Simulation summary

Formula; Symmetry; Functional; Result
GaNiEr3S7; P63; r2SCAN meta-GGA; "mean phonon frequency (Er) 98 cm-1; mean phonon frequency (Ni) 155 cm-1; mean phonon frequency (Ga) 193 cm-1; mean phonon frequency (S) 249 cm-1"
Cs2B12Cl12; R-3; r2SCAN meta-GGA; "mean phonon frequency (Cs) 44 cm-1; mean phonon frequency (B) 736 cm-1; mean phonon frequency (Cl) 193 cm-1"